First-principles data

With r2SCAN, we obtain for Y₂InScN₄ [C2/m, no. 12] an average distance from the Y site to its 6 nearest neighbors of 2.395 angstrom.
Calculations on RuPbTeO₆ [P312, no. 149] (+1% isotropic strain within the (0001) plane) with HISS yield a calculated VBM–CBM gap of 2.94 eV.
With OFR2, we obtain for Ti2TaNi [P4/mmm] an E_form of -0.18 eV/atom.
Calculations on Al₃GaSeTe₅ [Pm, no. 6] (using the GaSb₃SeTe₅ cell parameters) with r²SCAN+rVV10 (remark: without LO-TO splitting) yield a maximum zone-center phonon frequency (no LO-TO splitting) of 410 1/cm.